CoIr3Sb4TeSe3 (space group R3) by GGA-PBEsol → incompressibility 136 GPa
Al5CuMoNb (space group Pmm2, no. 25) by GGA-PBEsol → incompressibility 144 GPa
Al2CuIr (space group P63mc, no. 186) by MACE-MPA-0 (machine-learned potential) → incompressibility 148 GPa
Sr6Se3TeS2 (space group C2/m) by GGA-PBEsol → incompressibility 45 GPa
Zn2CdMgO4 (space group I-42m, no. 121) by PET-MAD-S 1.6+D3(BJ) (machine-learned potential) → incompressibility 132 GPa
Mn2VNb (space group Fm-3m, no. 225) by GGA-PBEsol → incompressibility 249 GPa
WNbCSi (space group Pmm2) by PET-MAD-S 1.6 (machine-learned potential) → incompressibility 232 GPa
Sn3TiO8 (space group C222, no. 21) by PET-OMAD-S (machine-learned potential) → incompressibility 159 GPa
cesium hexafluoroosmate(V) (space group R-3m, no. 166) by MACE-MPA-0+D3(BJ) (machine-learned potential) → incompressibility 13 GPa
Ga4In3As7 (space group R3m, no. 160) by PET-OMat-S+D3(BJ) (machine-learned potential) → incompressibility 59 GPa
RuAsSe (space group P21/c, no. 14) by PET-OMAD-S (machine-learned potential) → incompressibility 143 GPa
InBa3O (space group Pm-3m, no. 221) by GGA-PBEsol → incompressibility 37 GPa